Computed values

DFT-HSE06 gives K2HgSiSSe3 (Cm) a theoretical bandgap of 1.51 eV.